Computed values

Task: estimate the HSE06 result for SrPt2Zn3 (P6/mmm).
Answer: second-order elastic constant C33 198.8 GPa, second-order elastic constant C44 44.58 GPa, ν_VRH 0.308, polycrystalline longitudinal sound velocity 3.907 km s⁻¹, polycrystalline shear wave velocity 2.056 km s⁻¹ and θD from elastic constants 257.8 K

Task: estimate the PBEsol result for Hf2Zr2O (P4/mmm).
Answer: second-order elastic constant C33 221.7 GPa, second-order elastic constant C44 88.38 GPa, ħω_p (directional average) 4.863 eV, unscreened plasma energy in the basal plane 4.846 eV, intraband plasma frequency ωp (E ∥ c) 4.899 eV and (ρλ)_avg over directions 10.62 10⁻¹⁶ Ω m²